Computed values

* ZrNbGe2Si2 [C2]: MACE-MPA-0 (machine-learned potential) (remark: without LO-TO splitting) highest optical phonon frequency at Γ 327 cm-1
* Cd2SSe [R-3m]: PET-MAD-S 1.6 (machine-learned potential) (remark: without LO-TO splitting) highest optical phonon frequency at Γ 227 cm-1